When a surface In atom (bonded to 5 O; 4.2 Å below the adsorbate-free surface's top heavy atom) beside reacted SiCl4 (split into Cl3Si (on O) and Cl (on Ga)) on a-InGaZnO4 (6.9 OH/nm²) (adsorption density 0.86 nm⁻²) is calculated with PBEsol ΔSCF on r²SCAN+rVV10 geometries (remark: its lab check passed, but had no case like this; one small patch, and a learned potential made the glass; the surface is metastable, as it has a lower form; other products may be lower), the core-level In 3d5/2 binding-energy shift (relative to the substrate's own line) is 0.18 eV. When a surface In atom (bonded to 5 O, and to Cl of the adsorbate; 1.0 Å below the adsorbate-free surface's top heavy atom; one of 2 alike) beside the adsorbed product of the step HfCl4 → HfCl3* + Cl* on clean (111) facet of bixbyite-structured In2O3 (adsorption density 0.56 nm⁻²) is calculated with PBEsol ΔSCF on r²SCAN+rVV10 geometries (remark: its lab check passed, but had no case like this; the product may have lower forms), the core-level In 3d5/2 binding-energy shift (relative to the substrate's own line) is 0.09 eV.